First-principles data

[r2SCAN+rVV10] Y4CI5 (C2/m), (001) surface: work function = 3.97 eV
[r2SCAN] Cu2SnSeS2(3 1 0) (Cmc2_1): work function = 5.23 eV
[r2SCAN+rVV10] HoB(0 1 0) (Cmcm): work function = 3.62 eV
[r2SCAN+rVV10] BaAuGa(2 1 0) (P2_13): work function = 3.19 eV
[RPBE] Er2Pd5Au5(2 0 -1) (C2/m): work function = 4.49 eV
[r2SCAN] CsCu4Se3 (P4/mmm), (103) surface: work function = 3.76 eV
[r2SCAN] NbAl2(10-11) (P6_3/mmc): work function = 4.24 eV
[r2SCAN] LiMgPd2 (Fm-3m), (221) surface: work function = 3.70 eV
[r2SCAN+rVV10] YPt3Ge(1 1 0) (P4mm): work function = 4.33 eV
[r2SCAN+rVV10] LiCdBi(1 0 0) (Pnma): work function = 3.76 eV
[r2SCAN] Ta3Mo2(01-15) (R-3m): work function = 4.73 eV
[r2SCAN] NaCuTe2(2 0 1) (P4/nmm): work function = 4.72 eV